First-principles data

## BrF3 in P212121
r²SCAN+D4 results
ΔEf: -0.9 eV atom⁻¹

## monoclinic AuSbS2 in P21, #4
r²SCAN+rVV10 results
ΔEf: -0.1 eV atom⁻¹

## trigonal La2H2Se in P-3m1, #164
DFT (r2SCAN) results
crystallographic density Dx: 5.80 g/cm³
decomposition energy (negative if stable): -21 meV/atom
crystal binding energy relative to isolated atoms: 4.38 eV atom⁻¹
density of states at the Fermi level: 0.19 per eV per atom

## hexagonal NiGa in P6/mmm, #191
a learned potential results
lowest antisite-pair formation energy from a machine-learning interatomic potential: 1.91 eV
ML-potential energy of the most stable other small-cell ordering relative to this one: 225 meV/atom